Computed values

orthorhombic Ir2CoMoTa2Si3 in Amm2, No. 38; r2SCAN meta-GGA; electronic DOS in a window of about ±0.2 eV centered on the Fermi energy 0.775 states/eV per atom
orthorhombic Ir2FeV in Pmmm, No. 47; DFT (PBEsol); electronic DOS in a window of about ±0.2 eV centered on the Fermi energy 1.050 states/eV per atom; mean magnitude of the group velocity on the Fermi surface 3.421 10⁵ m/s; spin polarization around the Fermi energy -0.24 %; G_H 144.1 GPa; VRH Young's modulus 366.8 GPa; largest atomic spin magnetic moment 2.195 μB
hexagonal AlGaRh2V2 in P-6m2, No. 187; LAK; electronic DOS in a window of about ±0.2 eV centered on the Fermi energy 0.483 states/eV per atom
monoclinic TiSnSSe3 in Pm, No. 6; r2SCAN+rVV10; electronic DOS in a window of about ±0.2 eV centered on the Fermi energy 0.213 states/eV per atom
tetragonal CoRhSr2Si2 in P-4m2, No. 115; DFT (PBEsol); electronic DOS in a window of about ±0.2 eV centered on the Fermi energy 0.524 states/eV per atom
hexagonal titanium diselenide in P63mc, No. 186; r2SCAN+rVV10; electronic DOS in a window of about ±0.2 eV centered on the Fermi energy 0.267 states/eV per atom
rhombohedral Sn2Te3 in R-3m, No. 166, with the lattice vectors of Pt2Te3; TM (remark: doubtful); electronic DOS in a window of about ±0.2 eV centered on the Fermi energy 0.350 states/eV per atom
orthorhombic SnNiCuAu in Ama2, No. 40; v2-sregTM; electronic DOS in a window of about ±0.2 eV centered on the Fermi energy 0.458 states/eV per atom